Computed values

[optB86b-vdW on r2SCAN geometries] MoSi2 in I4/mmm, V_Si[0] defect (remark: not checked against measurements; may not be converged with the cell's size): defect formation energy with the Si chemical potential set to bulk Si = 2.27 eV
[optB88-vdW//rev-vdW-DF2] CHC(O)CHCC(C)CC on Ru(10-11) (remark: the same calculation in rev-vdW-DF2 missed its lab check): E_form (ref. CH4(g), H2O(g), H2(g)) = 9.37 eV
[r2SCAN+rVV10//rev-vdW-DF2] CFO adsorbed on Mo(110) (remark: the same calculation in rev-vdW-DF2 missed its lab check): ΔE_f [H2O(g)/CH4(g)/HF(g)/H2(g) reference] = 0.83 eV
[HISS] an O vacancy holding one H in amorphous In-Ga-Zn oxide (In:Ga:Zn = 2:3:1), mean over sites, Fermi level at the conduction band minimum, against ½O2 and ½H2 (remark: a learned potential made the glass; not checked against measurements; some of its traps are shallow in r2SCAN, and may ionise in a larger cell): formation energy of the defect in the -1 charge state = 4.48 eV
[RPBE//rev-vdW-DF2] C2* on Si-terminated t-WSi2(112) (remark: the same calculation in rev-vdW-DF2 missed its lab check): formation energy (reference species: CH4(g), H2(g)) = 4.61 eV
[r2SCAN] amorphous In-Ga-O (In:Ga = 3:1) containing one interstitial N2 molecule, next to a cavity, relaxed structure at charge 0: N2 molecule bound to In through one N at 2.51 Å, other N not metal-bound, E_F at CBM, vs. N2(g) (remark: a learned potential made the glass; not checked against measurements; without dispersion; one site in one model): formation energy of the defect in the 0 charge state = 1.02 eV
[HSE06] V_O defect in the interface region of a-HfO2 on a-InGaZn4O7, mixed Ga/Zn coordination (1 Ga, 3 Zn), 2.9 Å inside a-InGaZn4O7 from interface 2, E_F at the top of the a-InGaZn4O7 valence band, μ set by molecular O2 (remark: one site in one model; a lower structure may be missing; not checked against measurements): formation energy, charge state +2 = -2.33 eV
[HSE06 (relaxed in HSE06)] intact O2 molecule in the interstitial space of amorphous In–Ga–Zn oxide (In/Ga/Zn = 5/1/3), void-adjacent sites (mean), Fermi energy at the CB minimum, w.r.t. O2 gas (remark: a learned potential made the glass; not checked against measurements, and a related check on crystals missed; without dispersion): formation energy of the defect in the 0 charge state = 1.11 eV, formation energy of the defect in the -1 charge state = 0.57 eV, formation energy of the defect in the -2 charge state = 0.49 eV
[HSE06 (relaxed in HSE06)] Cl-doped amorphous Ga-Zn-O (one Cl_O, Ga:Zn = 1:5), O site whose first shell was Zn at 1.82, 2.05, 2.12 and 2.18 Å, electron chemical potential at the CBM, atomic chemical potentials set by ½Cl2 and ½O2 (remark: a learned potential made the glass; not checked against measurements; one site in one model): formation energy of the defect in the +1 charge state = 1.28 eV
[rev-vdW-DF2] Ni(cyclo[CCHCHCHCH]) on the Ni(111) surface (remark: this method missed its lab check): formation energy relative to Ni(s), CH4(g) and H2(g) = 5.75 eV
[DD-PBE0] low-density amorphous InGaZnO4 (4.75 g/cm³) with one O atom replaced by Cl, O site originally coordinated by Ga (1.80 Å) and two Zn (1.91, 2.10 Å), E_F at the CBM, referenced to ½Cl2 and ½O2 (remark: a learned potential made the glass; not checked against measurements; one site in one model): formation energy of the defect in the +1 charge state = 1.81 eV, formation energy of the defect in the -1 charge state = 1.41 eV
[DD-PBE0] interstitial O in amorphous In-Ga-Zn oxide (In:Ga:Zn = 3:1:1), at a site where it rests at charge 0 as a peroxide ion, with O bonded to In at 2.11 Å, In at 2.11 Å, and O bonded to Zn at 2.06 Å, In at 2.15 Å, Fermi level at the conduction band minimum, against ½O2 (remark: a learned potential made the glass; not checked against measurements, and a related check on crystals missed; a single hole may be bound too weakly; one site in one model; a lower form of another sort isn't counted): formation energy of the defect in the -1 charge state = 0.33 eV